DFT results

[PBEsol on HSE06 geometries] wurtzite AlN (P63mc), Ga on Al's site next to Zr on Al's site, charge 0, spin 1/2, about Cs symmetry, nucleus: Al with 4 N at 1.87 to 1.93 Å, 2.93 Å from the atom with the most spin, mean of 2 alike: ²⁷Al quadrupolar coupling constant = -4.17 MHz, ∫(ρ↑ − ρ↓) dV over the atom's Voronoi cell = 0.026 electrons